Computed values

## α-Al2O3 (R-3c, No. 167), zinc–gallium defect pair (Zn_Al–Ga_Al), charge -1, atom: O with 2 Al at 1.80 to 1.88 Å, 1 Zn at 1.94 Å and 1 Ga at 2.00 Å, 1.9 Å from the defect
PBEsol ΔSCF on r2SCAN geometries results
remark: such values missed their lab check
core-level O 1s binding-energy shift (relative to the perfect crystal): -0.84 eV

## amorphous HfO2 on amorphous InGaZnO4, O atom (bonded to 1 Zn at 1.95 Å and 2 In at 2.01 to 2.06 Å; 5.6 Å from the defect's centre; 4.5 Å into the amorphous InGaZnO4 from the other interface) at an O vacancy (charge 0; 6.3 Å into the amorphous InGaZnO4 from the interface) in a stack
HSE06 ΔSCF results
remark: atoms' shifts narrowly missed their lab check; one small model of the interface; includes a wider rearrangement of the stack
core-level O 1s binding-energy shift (relative to the mean line inside the amorphous InGaZnO4 without the defect): -0.87 eV

## Co(0001) (clean surface), O atom (bonded to C, and to Co of the surface; one of 2 alike) of intact adsorbed CoCp(CO)2, 1.19 nm⁻² coverage
r2SCAN ΔSCF on r2SCAN+rVV10 geometries results
remark: not checked against measurements
core-level O 1s binding-energy shift (relative to O bonded to C in gaseous CoCp(CO)2, after adding the adsorbate-free surface's work function): -3.24 eV
initial-state part of the O 1s shift (relative to O bonded to C in gaseous CoCp(CO)2, after adding the adsorbate-free surface's work function): 0.02 eV
final-state (screening) part of the O 1s shift (relative to O bonded to C in gaseous CoCp(CO)2, after adding the adsorbate-free surface's work function): -3.26 eV

## SiO2 film on the Si(001) substrate, O atom (bonded to 2 Si at 1.61 to 1.62 Å with an angle of 132°; 4.5 Å from the defect's centre; 0.5 Å into the amorphous SiO2 from the interface) at In on Si's site with added H (charge 0; 3.2 Å into the Si from the interface) in a stack
r2SCAN ΔSCF on HSE06 geometries results
remark: atoms' shifts narrowly missed their lab check; one small model of the interface
core-level O 1s binding-energy shift (relative to the same atom without the defect): 0.16 eV

## amorphous multicomponent oxide with In, Ga and Zn cations in a mole ratio of 3:1:1, O atom (of those within 4 Å) whose 1s level changes most at an O vacancy (charge +2)
HSE06 ΔSCF on r2SCAN geometries results
remark: not checked against measurements; a learned potential made the glass; without the cell's charged background, about 0.2 eV higher per unit of positive charge; some sites aren't minima in HSE06; some sites include a lasting rearrangement of the glass
core-level O 1s binding-energy shift (relative to its element's mean in the defect-free film, mean over the 4 sites where it's bonded to 4 In): 0.52 eV
core-level O 1s binding-energy shift (relative to its element's mean in the defect-free film, mean over the 5 sites where it's bonded to 1 In, 1 Ga and 1 Zn): 0.19 eV

## amorphous indium gallium oxide with an atomic In:Ga ratio of 1:2, O atom (neighbours Ga at 1.78 Å (which has 4 O), In at 2.14 Å (4 O), In at 2.16 Å (6 O); 2.72 Å from the defect) at an O vacancy holding one H (charge -1; as H on metal; the missing O was bonded to 3 Ga; nearest metals Ga at 1.6 Å, In at 2.2 Å, Ga at 2.3 Å, Ga at 2.9 Å and Ga at 3.4 Å)
HSE06 ΔSCF on r2SCAN geometries results
remark: not checked against measurements; a learned potential made the glass; metals trap two of the electrons, and in HSE06 such forms are almost never as stable as charge +1; without the cell's charged background, about 0.2 eV higher per unit of positive charge
core-level O 1s binding-energy shift (relative to its element's mean in the defect-free film): -0.97 eV

## amorphous ZrO2 on amorphous Al2O3, O atom (bonded to 2 Al at 1.72 to 1.76 Å with an angle of 139°; 5.2 Å from the defect's centre; 5.5 Å into the amorphous Al2O3 from the interface) at an O vacancy (charge 0; 3.0 Å into the amorphous Al2O3 from the interface) in a stack
PBEsol ΔSCF on HSE06 geometries results
remark: atoms' shifts narrowly missed their lab check; one small model of the interface; includes this model's interface dipole
core-level O 1s binding-energy shift (relative to the mean line inside the amorphous ZrO2 without the defect): 0.31 eV
initial-state part of the O 1s shift (relative to the mean line inside the amorphous ZrO2 without the defect): -0.78 eV
final-state (screening) part of the O 1s shift (relative to the mean line inside the amorphous ZrO2 without the defect): 1.09 eV

## amorphous multicomponent oxide with In, Ga and Zn cations in a mole ratio of 3:2:1, O atom (neighbours In at 2.06 Å (which has 5 O), In at 2.07 Å (5 O), In at 2.08 Å (6 O); 2.41 Å from the defect) at an O vacancy (charge +2; the missing O was bonded to 4 In; nearest metals In at 2.4 Å, In at 2.4 Å, In at 2.6 Å, In at 2.7 Å and Ga at 3.3 Å)
r2SCAN ΔSCF results
remark: not checked against measurements; a learned potential made the glass; includes a lasting rearrangement of the glass; without the cell's charged background, about 0.2 eV higher per unit of positive charge
core-level O 1s binding-energy shift (relative to its element's mean in the defect-free film): -0.27 eV

## clean anatase TiO2(101), O atom (bonded to C, and to Ti of the surface; accepting an H bond from O) of intact adsorbed hexafluoroacetylacetone (enol), 0.86 nm⁻² coverage
PBEsol ΔSCF on r2SCAN+rVV10 geometries results
remark: not checked against measurements; at best metastable, as a reacted form is lower
core-level O 1s binding-energy shift (relative to O bonded to C in gaseous Hhfac): -1.99 eV

## amorphous Ga2O3, O atom (of a hydroxyl; neighbours Ga at 1.86 Å (which has 4 O), Ga at 1.95 Å (5 O); H at 1.009 Å; 1.01 Å from the defect) at interstitial H (charge +1; as a hydroxyl; nearest metals Ga at 2.4 Å, Ga at 2.4 Å, Ga at 2.6 Å, Ga at 2.7 Å and Ga at 3.4 Å)
r2SCAN ΔSCF results
remark: a learned potential made the glass; without the cell's charged background, about 0.2 eV higher per unit of positive charge
core-level O 1s binding-energy shift (relative to its element's mean in the defect-free film): 1.43 eV

## amorphous HfO2 on single-layer MoS2, O atom (bonded to 1 H at 0.99 Å and 3 Hf at 2.27 to 2.29 Å; bonded to the added H; 5.0 Å into the amorphous HfO2 from the interface) at interstitial H (charge +1; 5.4 Å into the amorphous HfO2 from the interface) in a stack
r2SCAN ΔSCF on HSE06+D3(BJ) geometries results
remark: atoms' shifts narrowly missed their lab check; one small model of the interface
core-level O 1s binding-energy shift (relative to the same atom without the defect): 2.14 eV

## rutile GeO2 (P42/mnm), Rh on Ge's site, charge -1, atom: O with 2 Ge at 1.84 to 1.85 Å and 1 Rh at 1.99 Å, 2.0 Å from the defect
r2SCAN ΔSCF results
remark: such values missed their lab check
core-level O 1s binding-energy shift (relative to the perfect crystal): -0.78 eV
initial-state part of the O 1s shift (relative to the perfect crystal): -0.67 eV
final-state (screening) part of the O 1s shift (relative to the perfect crystal): -0.11 eV